Formula; Symmetry; Method; Result
Hf3 Pd12 V1; P4/mmm, no. 123; r2SCAN; DOS at E_F with SOC 0.23 per eV per atom
Fe3 Ta4; P6/mmm, no. 191; r2SCAN; "DOS at E_F with SOC 0.77 per eV per atom; atomization energy per atom with SOC 6.34 eV atom⁻¹"
Au3 Ga1 Sr1; I4mm, no. 107; r2SCAN; DOS at E_F with SOC 0.42 per eV per atom
LiAm2O3; Immm; r2SCAN; DOS at E_F with SOC 0.84 per eV per atom
ordered Sn0.5Ge0.5; F-43m, no. 216; r2SCAN; DOS at E_F with SOC 0.001 per eV per atom
As1 Co1 Hf1 Zr1; P2_1/m, no. 11; r2SCAN; DOS at E_F with SOC 0.58 per eV per atom
PdAu6Zn2; C2/m; r2SCAN; DOS at E_F with SOC 0.31 per eV per atom
Ge3 V12 W1; Pmmm, no. 47; r2SCAN; DOS at E_F with SOC 0.99 per eV per atom
Ta4CuGe; I422; r2SCAN; DOS at E_F with SOC 0.54 per eV per atom
La3NiRh6Pt2; R-3m; r2SCAN; "DOS at E_F with SOC 0.55 per eV per atom; atomization energy per atom with SOC 5.46 eV atom⁻¹"
Nb3 V4 W2; P-3m1, no. 164; r2SCAN; "DOS at E_F with SOC 1.22 per eV per atom; atomization energy per atom with SOC 5.85 eV atom⁻¹"
Pt2GaSe3; P-3m1; r2SCAN+rVV10; DOS at E_F with SOC 0.22 per eV per atom
Ga1 La4 Pt1; P2_1/m, no. 11; r2SCAN; DOS at E_F with SOC 0.94 per eV per atom
Ta4Ru5In; P4/mmm; r2SCAN; DOS at E_F with SOC 0.78 per eV per atom
Ge13 Ir1 P1 Si17; Pm, no. 6; r2SCAN; DOS at E_F with SOC 0.08 per eV per atom
Ir4 Sc1 Sn6; I-42m, no. 121; r2SCAN; DOS at E_F with SOC 0.28 per eV per atom
plutonium disilicide; P6/mmm, no. 191; r2SCAN; DOS at E_F with SOC 0.52 per eV per atom
B3 Fe1 W3; Cmcm, no. 63; r2SCAN; "DOS at E_F with SOC 0.35 per eV per atom; atomization energy per atom with SOC 6.93 eV atom⁻¹"
Ga4 Ir1 Ru1 Y2; Amm2, no. 38; r2SCAN; DOS at E_F with SOC 0.68 per eV per atom
Bi1 O5 Rh2; Cmcm, no. 63; r2SCAN; DOS at E_F with SOC 0.31 per eV per atom
Ac2 C1 Fe2 Si2; C2/m, no. 12; r2SCAN; DOS at E_F with SOC 0.19 per eV per atom
Ca2 In4 Sn3; C2/m, no. 12; r2SCAN; DOS at E_F with SOC 0.51 per eV per atom
Ag2 Au6 Sb1; C2/m, no. 12; r2SCAN; DOS at E_F with SOC 0.36 per eV per atom
Cu1 Na1 Se2 Te1 Zr1; Cmcm, no. 63; r2SCAN; DOS at E_F with SOC 0.07 per eV per atom
indium(III) telluride; C2/m, no. 12; r2SCAN+rVV10; DOS at E_F with SOC 0.19 per eV per atom
Au1 Ga3 Sr4; Pmm2, no. 25; r2SCAN; DOS at E_F with SOC 0.77 per eV per atom
O8 Pa3; P-62m, no. 189; r2SCAN; DOS at E_F with SOC 0.36 per eV per atom
La3 Mg2 Pt3; P6_3/mcm, no. 193; r2SCAN; "DOS at E_F with SOC 0.60 per eV per atom; atomization energy per atom with SOC 4.75 eV atom⁻¹"
Au2 Ca2 Cu1; Immm, no. 71; r2SCAN; DOS at E_F with SOC 0.41 per eV per atom
As2 Au2 Ba1; C2/m, no. 12; r2SCAN; DOS at E_F with SOC 0.41 per eV per atom
Na2 Pa1 Te4 Y1; P2/m, no. 10; r2SCAN+rVV10; DOS at E_F with SOC 0.32 per eV per atom
Au1 Ga2 Ir2 Mn1 Ti2; Pmm2, no. 25; r2SCAN; DOS at E_F with SOC 0.25 per eV per atom